Simulation summary

We ran PBEsol on the band of the Si-Si stretch of SiH3 bonded to Si (mixed with the motion of the slab's own bonds; one mode per cell) at the reacting site after the step Si2H6(g) → SiH3* + SiH3* (at the two atoms of one dimer (bare Si and bare Ge)) on otherwise H-terminated Si(001)-2×1 (2.4 nm² cell) (remark: not checked against measurements; the product may have lower forms) and found that its infrared intensity (per cell, field normal to the surface) is 0.0 km/mol.